- bare β-Ga2O3(010), C atom (in C2H6Ga; bonded to 3 H and Ga; C-Ga 1.97 Å) of reacted GaMe3 (split into C2H6Ga (on O) and CH3 (on Ga)), coverage 0.73 per nm²: r²SCAN+rVV10 (remark: the surface is metastable, as it has a lower form; other products may be lower) distance from C to its nearest bonded H neighbour 1.09 Å, longest C–H bond length 1.10 Å, vertical distance above the highest heavy atom of the adsorbate-free surface 1.9 Å